ZrScTi₂Ni₈Al₄ in I4/mmm by mBEEF => calculated band gap 0.00 eV
AuH₄WNTe₄ in I-4 by SCAN+rVV10 => volume 21.0 Å^3/atom